When ZrTl<sub>2</sub>Te<sub>3</sub> [No. 11] is calculated with r²SCAN+rVV10, the total magnetic moment per atom is 0.00 μB/atom.

When Sc9Al3N2 [P4/mmm] is calculated with DFT (r2SCAN) (remark: the magnetic order is undecided), the total magnetic moment per atom is 0.00 μB/atom.

When VNi12Ge3 [Im-3m] is calculated with DFT (r2SCAN), the total magnetic moment per atom is 0.00 μB/atom.

We ran DFT (r2SCAN) on Zr3Sb2Se [Immm] and found that its total magnetic moment per atom is 0.00 μB/atom.

When MoIn<sub>31</sub>Te<sub>16</sub>Se<sub>32</sub> [No. 8] is calculated with r²SCAN+rVV10 (remark: the magnetic order is undecided), the total magnetic moment per atom is 0.04 μB/atom.

We ran r²SCANh on Cu24NbP7Se16S16 [Cm] and found that its total magnetic moment per atom is 0.00 μB/atom.

In experiments on Co12NdB6 (R-3m), the saturation moment per atom is 0.463 μB (SrNi12B6 type, 4.2 K). We ran DFT (r2SCAN) on Co<sub>12</sub>NdB<sub>6</sub> [No. 166] (remark: 4f moments left out) and found that its total magnetic moment per atom is 0.51 μB/atom.

We ran DFT (r2SCAN) on Ta<sub>16</sub>Al<sub>7</sub>ScO<sub>48</sub> [No. 69] and found that its total magnetic moment per atom is 0.00 μB/atom.